Compound & Symmetry & Method & Result \\
\hline
Ba2MgC6O6N6 & R-3 & r2SCAN shifted to the HSE06 gap & n(0) 1.85; electronic dielectric constant 3.44; index of refraction at 589 nm 1.89; birefringence Δn at long wavelengths 0.328; Δn(589 nm) 0.356; constringence 37 \\
tetragonal TiCs2IBr5 & I4mm & r2SCAN+rVV10 shifted to the HSE06 gap & n(0) 2.08; electronic dielectric constant 4.31; index of refraction at 589 nm 2.36; birefringence Δn at long wavelengths 0.050; Δn(589 nm) 0.176; direct-transition absorption onset at α = 1 × 10⁴ cm⁻¹ 2.22 eV \\
monoclinic TiMgBaF7 & P21/c & r2SCAN+U shifted to the HSE06 gap & n(0) 1.52; electronic dielectric constant 2.30; index of refraction at 589 nm 1.53; birefringence Δn at long wavelengths 0.022; Δn(589 nm) 0.024; constringence 81 \\
monoclinic TiPuBr6 & C2/m & r2SCAN+U+rVV10 shifted to the HSE06 gap & n(0) 1.99; electronic dielectric constant 3.98; index of refraction at 589 nm 2.08; birefringence Δn at long wavelengths 0.153; Δn(589 nm) 0.210; direct-transition absorption onset at α = 1 × 10⁴ cm⁻¹ 2.81 eV \\
rhombohedral TiCr2MnSe6 & R3 & r2SCAN shifted to the HSE06 gap & n(0) 4.46; electronic dielectric constant 19.9; index of refraction at 589 nm 2.97; birefringence Δn at long wavelengths 0.274; Δn(589 nm) 0.250; direct-transition absorption onset at α = 1 × 10⁴ cm⁻¹ 0.84 eV \\
rhombohedral Pa3Li4Se8 & R-3m & r2SCAN+rVV10 shifted to the HSE06 gap & n(0) 2.31; electronic dielectric constant 5.33; index of refraction at 589 nm 2.56; birefringence Δn at long wavelengths 0.177; Δn(589 nm) 0.389; direct-transition absorption onset at α = 1 × 10⁴ cm⁻¹ 2.10 eV \\
monoclinic MnAs2Se4 & C2/m & r2SCAN+rVV10 shifted to the HSE06 gap & n(0) 3.59; electronic dielectric constant 12.9; index of refraction at 589 nm 4.75; birefringence Δn at long wavelengths 0.603; Δn(589 nm) 0.981; direct-transition absorption onset at α = 1 × 10⁴ cm⁻¹ 1.51 eV \\
monoclinic C4H5LiO2 & C2/c & r2SCAN+rVV10 shifted to the HSE06 gap & n(0) 1.64; electronic dielectric constant 2.69; index of refraction at 589 nm 1.67; birefringence Δn at long wavelengths 0.305; Δn(589 nm) 0.345; constringence 30 \\